1. SrGaSi (strontium gallium silicide) (space group I4₁md), neutral vacancy on the Ga sublattice, 30-atom cell, from the pure elements: AM05 (remark: doubtful: it includes the strain energy of another functional's geometry) E_f 1.17 eV
2. WSe2 (space group P-6m2), neutral W vacancy (site 2 of 3), 36-atom cell, Se-rich: MACE-MPA-0 (machine-learned potential) (remark: doubtful: it includes the strain energy of another functional's geometry) E_f 1.35 eV
3. Rb₂CrF₆ (rubidium chromium fluoride) (space group Fm3̄m), neutral vacancy on the F sublattice, 36-atom cell, from the pure elements: DFT-PBEsol E_f 3.15 eV
4. MgRh₂PdB (magnesium rhodium palladium boride) (space group P4/mmm), neutral B antisite on the Pd site, 30-atom cell, from the pure elements: OFR2 (remark: doubtful: it includes the strain energy of another functional's geometry) E_f 0.24 eV
5. La₂ScRh₄P₃ (lanthanum scandium rhodium phosphide) (space group P4̄m2), neutral native La interstitial, 30-atom cell, from the pure elements: DFT-PBEsol E_f 4.57 eV
6. Ca₂HfZrSb₄ (calcium hafnium zirconium antimonide) (space group P2/m), neutral Hf antisite on the Zr site, 32-atom cell, from the pure elements: WC (remark: doubtful: it includes the strain energy of another functional's geometry) E_f 0.33 eV
7. In₃Al₄P₂As₅ (space group Cm), neutral vacancy on the Al sublattice (site 1 of 4), 42-atom cell, from the pure elements: DFT (r2SCAN) (remark: doubtful) E_f 4.75 eV
8. intermetallic CaLa₂Zn (space group P4/mmm), neutral N at an interstitial site, 32-atom cell, from the pure elements: r2SCAN+SOC E_f -2.83 eV
9. Fe5Co7Pt2 (space group C2/m), neutral Co-on-Fe antisite (next to 8 Co), 28-atom cell, from the pure elements: hybrid DFT (HSE06) (remark: doubtful: it includes the strain energy of another functional's geometry) E_f 0.43 eV
10. Cd5B3O9Cl (space group Cm), neutral O vacancy (site 2 of 5), 36-atom cell, from the pure elements: DFT (r2SCAN) E_f 4.97 eV
11. Al₂PAs (space group C2/m), neutral vacancy on the P sublattice, 32-atom cell, from the pure elements: DFT-PBEsol E_f 1.88 eV
12. intermetallic Zr₄AuGa (space group P4/mcc), neutral Au antisite on the Zr site, 24-atom cell, from the pure elements: DFT-PBEsol E_f -0.02 eV
13. Y₂GaSi₂ (yttrium gallium silicide) (space group P4/mbm), neutral Si antisite on the Ga site, 30-atom cell, from the pure elements: r2SCAN+SOC (remark: doubtful: it includes the strain energy of another functional's geometry) E_f 0.63 eV
14. intermetallic VW₅Mo₆ (space group Immm), neutral vacancy on the Mo sublattice (next to 1 V and 7 W), 24-atom cell, from the pure elements: r2SCAN+SOC (remark: doubtful: it includes the strain energy of another functional's geometry) E_f 3.77 eV
15. PbSnSSe (space group Pm), neutral Pb antisite on the Sn site (next to 3 Se), 32-atom cell, from the pure elements: r2SCAN+rVV10 E_f -0.23 eV
16. intermetallic W₂Mo₅ (space group I4/mmm), neutral vacancy on the Mo sublattice (next to 4 Mo and 4 W), 35-atom cell, W-rich: hybrid DFT (HSE06) (remark: doubtful: it includes the strain energy of another functional's geometry) E_f 3.96 eV
17. CaTl3 (space group Pm-3m), neutral Tl vacancy, 32-atom cell, Ca-rich: DFT (r2SCAN) (remark: doubtful) E_f 0.32 eV
18. CaO₄Cl₂, neutral vacancy on the Cl sublattice in a sheet, 28-atom cell, from the pure elements: optB88-vdW E_f 0.78 eV
19. MnPd3 (space group P63/mmc), neutral Pd vacancy, 24-atom cell, Mn-rich: DFT-PBEsol E_f 1.41 eV
20. Al₆PAs₅ (space group P4̄m2), neutral As antisite on the Al site (site 2 of 3), 48-atom cell, from the pure elements: WC (remark: doubtful: it includes the strain energy of another functional's geometry) E_f 2.27 eV
21. Ni₃C (nickel carbide) (space group P6₃22), neutral native C interstitial, 24-atom cell, Ni-rich: AM05 (remark: doubtful: it includes the strain energy of another functional's geometry) E_f 0.89 eV
22. Nb₄Pt₅Ge₅ (niobium platinum germanide) (space group P1), neutral vacancy on the Nb sublattice, 28-atom cell, from the pure elements: r2SCAN+rVV10 E_f 3.79 eV
23. intermetallic ScRh₄Ga₃ (space group Pmmm), neutral Sc antisite on the Rh site (next to 6 Ga, 6 Rh and 2 Sc), 32-atom cell, from the pure elements: DFT (r2SCAN) E_f 1.47 eV
24. SrCa2In2Ge (space group Cmcm), neutral In vacancy, 36-atom cell, from the pure elements: MACE-MPA-0 (machine-learned potential) E_f 1.14 eV